1. 16-formula-unit anatase TiO2 cell containing 2 Er_Ti and 1 oxygen vacancy (V_O), most favorable arrangement found, P1 symmetry, no external stress, a ≤ b in the ideal anatase frame: PBEsol on r2SCAN+rVV10 geometries (remark: not checked against measurements; the anatase cell is probably only metastable) mean Born effective charge of O along a -2.91 e, mean Born effective charge of O along b -3.10 e, mean Born effective charge of O along c -2.71 e
2. amorphous ternary oxide containing indium and zinc in a mole ratio of 1 to 5, O atom (bonded to 1 In and 3 Zn at 2.01 to 2.12 Å), defect-free, melt-quenched sample 2: HSE06 on r2SCAN geometries (remark: such values missed their lab check; a learned potential made the glass; the sign means little, as η is near 1) quadrupole coupling C_Q of ¹⁷O 2.94 MHz